Calculated properties

Calculations on (100) cleavage through a layer of substitutional Ta on Cu sites in Cu in Fm-3m (3.92 Ta atoms/nm² (1 per 4 primitive surface cells), charge-neutral supercell, cleaved between atomic layers 1.79 Å apart) with r2SCAN+rVV10 on r2SCAN geometries (remark: not checked against measurements) yield a relaxed cleavage energy (sum over both faces) of 4.36 J m⁻².